First-principles data

AlN(0001), with NH2 on three in four of the top Al atoms and NH3 on the rest, then modified (NH2 replaced by Cl: 1.0 per nm²), recoil ejection of Cl from the surface, kick along the outward normal to the Cl atom, which has 1 Cl-Al bond to the surface and lies 0.22 Å below the highest atom, 1.00 nm² cell at 0 K by r2SCAN molecular dynamics (remark: not checked against measurements; it probably comes clear as an ion, and the cost of making it neutral is counted) → critical recoil energy 6.73 eV, threshold recoil energy / frozen-atom removal energy 1.26